Simulation summary

With DFT (PBEsol), we obtain for Ti2AlO4 (space group Fd-3m) (at 12 GPa) a mean density of states in a window of roughly ±0.4 eV centred on E_F of 0.454 states/eV per atom. Calculations on Sn7Ge2Si7 (space group P3m1) (at 4 GPa) with TPSS yield a mean density of states in a window of roughly ±0.4 eV centred on E_F of 0.163 states/eV per atom. With LDA (VWN), we obtain for a nanosheet of NiO a mean density of states in a window of roughly ±0.4 eV centred on E_F of 1.119 states/eV per atom, a spin polarisation near the Fermi level of -40.41 % and a highest spin moment of any atom of 0.786 μB. With DFT (PBE), we obtain for In6PAs3Sb2 (space group #156) (-1.2% equibiaxial strain in (0001)) a mean density of states in a window of roughly ±0.4 eV centred on E_F of 0.462 states/eV per atom, an energy difference ΔE with respect to the unstrained lattice of 1.819 meV/atom and a direction-averaged in-plane stress σ_ip (positive for tension) of -0.921 GPa. Calculations on La2NiAl8 (space group P4/mmm) with DFT (PBEsol) yield a mean density of states in a window of roughly ±0.4 eV centred on E_F of 0.398 states/eV per atom. With GFN1-xTB (tight binding), we obtain for AlB5N3P3 (space group Amm2) (at 1.5 GPa) a mean density of states in a window of roughly ±0.4 eV centred on E_F of 0.234 states/eV per atom. With DFT (PBEsol), we obtain for Co6TiSiGe5 (space group P6mm) (+1.5% uniaxial strain along [0001], other dimensions held) a mean density of states in a window of roughly ±0.4 eV centred on E_F of 0.785 states/eV per atom, a spin polarisation near the Fermi level of -0.76 %, a highest spin moment of any atom of 0.231 μB, an energy difference ΔE with respect to the unstrained lattice of 3.510 meV/atom and a σ (uniaxial, tension positive) of 6.171 GPa. With DFT (r2SCAN), we obtain for V4TiSi3 (space group #140) ((001) plane strained biaxially by +2.4%, remaining dimensions unchanged) (remark: doubtful: the average over energy may be far from the value at the Fermi level itself, and can even change the other way) a mean density of states in a window of roughly ±0.4 eV centred on E_F of 0.772 states/eV per atom. Calculations on Ta3WC4 (space group P-1) (C2/m order with 42% unlike pairs) with RPBE yield a mean density of states in a window of roughly ±0.4 eV centred on E_F of 0.330 states/eV per atom. Calculations on PdFe2Ru (space group #123) (-2.4% [100] uniaxial strain) with DFT (PBEsol) (remark: doubtful) yield a mean density of states in a window of roughly ±0.4 eV centred on E_F of 1.274 states/eV per atom, a highest spin moment of any atom of 2.814 μB, an energy difference ΔE with respect to the unstrained lattice of 2.068 meV/atom and a σ (uniaxial, tension positive) of -2.076 GPa. With DFT (PBE), we obtain for AlB5P6 (space group Amm2) a mean density of states in a window of roughly ±0.4 eV centred on E_F of 0.063 states/eV per atom. With LAK, we obtain for MoTa5C6 (space group #12) (strained +3.6% in shear between [010] and [001]) a mean density of states in a window of roughly ±0.4 eV centred on E_F of 0.320 states/eV per atom. With DFT (r2SCAN), we obtain for Ni3La7 (space group #186) a mean density of states in a window of roughly ±0.4 eV centred on E_F of 1.024 states/eV per atom. Calculations on Mn2HfSr3O9 (space group #99) (-1.5% equibiaxial strain in (001)) with DFT (PBEsol) yield a mean density of states in a window of roughly ±0.4 eV centred on E_F of 0.304 states/eV per atom, a spin polarisation near the Fermi level of -19.50 %, a highest spin moment of any atom of 2.632 μB, an energy difference ΔE with respect to the unstrained lattice of 2.174 meV/atom and a direction-averaged in-plane stress σ_ip (positive for tension) of -2.598 GPa. With DFT (r2SCAN), we obtain for Co4NbTi (space group #166) (strained +1.5% in shear between [1-100] and [0001]) a mean density of states in a window of roughly ±0.4 eV centred on E_F of 1.328 states/eV per atom, an energy difference ΔE with respect to the unstrained lattice of 0.952 meV/atom and a shear stress of 1.659 GPa. Calculations on Fe2CoNi (space group Amm2) with DFT (LDA) yield a mean density of states in a window of roughly ±0.4 eV centred on E_F of 1.164 states/eV per atom, a spin polarisation near the Fermi level of -36.66 % and a highest spin moment of any atom of 2.549 μB. Calculations on ZnAuMn2 (space group #123) (-1.5% [001] uniaxial strain) with DFT (PBE) yield a mean density of states in a window of roughly ±0.4 eV centred on E_F of 0.681 states/eV per atom, a highest spin moment of any atom of 3.602 μB, an energy difference ΔE with respect to the unstrained lattice of 0.640 meV/atom and a σ (uniaxial, tension positive) of -0.772 GPa. Calculations on CoMoSiGe (space group #25) with DFT (PBEsol) yield a mean density of states in a window of roughly ±0.4 eV centred on E_F of 0.761 states/eV per atom. With DFT (LDA), we obtain for ordered Ti0.25Hf0.75SeTe (space group #156) (in the TiPt3Se4Te4 lattice) a mean density of states in a window of roughly ±0.4 eV centred on E_F of 0.323 states/eV per atom. Calculations on ordered WSnS0.5Se3.5 (space group #6) with DFT (r2SCAN) yield a mean density of states in a window of roughly ±0.4 eV centred on E_F of 0.180 states/eV per atom. With DFT (LDA), we obtain for Ti2WNbO8 (space group #71) (+1.5% [100] uniaxial strain) a mean density of states in a window of roughly ±0.4 eV centred on E_F of 0.522 states/eV per atom, an energy difference ΔE with respect to the unstrained lattice of 2.061 meV/atom and a σ (uniaxial, tension positive) of 4.221 GPa. With BLYP+U, we obtain for Ba2FeTeO6 (space group P4/mmm) (P4/mmm order with 33% unlike pairs) a mean density of states in a window of roughly ±0.4 eV centred on E_F of 0.097 states/eV per atom, a spin polarisation near the Fermi level of 14.79 % and a highest spin moment of any atom of 4.169 μB. Calculations on Zn6AuNi5 (space group #47) (-0.5% [100] uniaxial strain) with PW91 yield a mean density of states in a window of roughly ±0.4 eV centred on E_F of 0.342 states/eV per atom. With DFT (PBE), we obtain for Mo2W2NbSi10 (space group #69) (+1.6% equibiaxial strain in (100)) a mean density of states in a window of roughly ±0.4 eV centred on E_F of 0.222 states/eV per atom. With DFT (PBE), we obtain for Sn3NbS8 (space group #187) (in the NbSn3Se8 lattice) (remark: doubtful) a mean density of states in a window of roughly ±0.4 eV centred on E_F of 0.368 states/eV per atom. Calculations on Sn4Ni3Au (space group #51) with DFT (PBEsol) yield a mean density of states in a window of roughly ±0.4 eV centred on E_F of 0.479 states/eV per atom. With DFT (PBEsol), we obtain for IrCS4 (space group #14) a mean density of states in a window of roughly ±0.4 eV centred on E_F of 0.136 states/eV per atom. With DFT (PBEsol), we obtain for HfZrTi2Se8 (space group Pmm2) (+2% biaxial strain in the (001) plane, other dimensions held) (remark: doubtful: the average over energy may be far from the value at the Fermi level itself, and can even change the other way) a mean density of states in a window of roughly ±0.4 eV centred on E_F of 0.328 states/eV per atom. Calculations on Al6CuRu5 (space group #65) (-3.6% [001] uniaxial strain) with DFT (PBE) yield a mean density of states in a window of roughly ±0.4 eV centred on E_F of 0.491 states/eV per atom. With DFT (PBE), we obtain for NbTa4TiC6 (space group #8) (-1.5% [010] uniaxial strain) a mean density of states in a window of roughly ±0.4 eV centred on E_F of 0.318 states/eV per atom, an energy difference ΔE with respect to the unstrained lattice of 4.076 meV/atom and a σ (uniaxial, tension positive) of -7.609 GPa. With DFT (LDA), we obtain for NbSiO4 (space group #3) (remark: doubtful) a mean density of states in a window of roughly ±0.4 eV centred on E_F of 0.359 states/eV per atom. Calculations on Nb5O12 (space group #5) with DFT (PBEsol) yield a mean density of states in a window of roughly ±0.4 eV centred on E_F of 0.263 states/eV per atom.